Simulation summary

When monoclinic MgCdGe₂N₄ (space group #7) is calculated with HSE06, the calculated band gap Eg is 3.00 eV.

We ran r²SCAN on PuOsSi (space group Pnma) and found that its calculated band gap Eg is 0.00 eV.

When Sc4ZnAl3 (space group R-3m) is calculated with r²SCAN, the rms group velocity of electrons at the Fermi energy is 4.52 10⁵ m/s, the ωp (E ∥ a) is 3.51 eV, the intraband plasma frequency for b-axis polarisation is 3.51 eV and the unscreened plasma frequency along c is 3.42 eV.

When the (101̄) facet of monoclinic Ni₅O₆ (space group #12) is calculated with r²SCAN, the Ead (intact H₂, r2SCAN) is -0.21 eV.